First-principles data

Bi2 Hg1 Sn1 (space group Fm-3m, No. 225)
functional: v2-sregTM
density of states within about 0.4 eV of the Fermi level: 0.571 states/eV per atom

Mg1 S2 Sn4 Te3 (space group I4/mmm, No. 139)
functional: DFT-r2SCAN
volume: 28 Å³/atom

Al3 Co1 Ni2 (space group P-3m1, No. 164)
functional: DFT-r2SCAN
lattice constant a: 4.033 Å
lattice constant c: 4.942 Å
density: 6.136 g/cm³
mean distance to the nearest neighbour: 2.450 Å

Cs2 Pb1 S4 Zn2 (space group C2/m, No. 12), +1.6% biaxial strain in the (001) plane
functional: DFT-r2SCAN
onset of strong absorption (10 per μm): 3.288 eV
reflectance at 589 nm: 19.04 %
refractive index at 589 nm: 2.549
extinction coefficient at 589 nm: 0.001
refractive index at 193 nm: 1.748
extinction coefficient at 193 nm: 1.194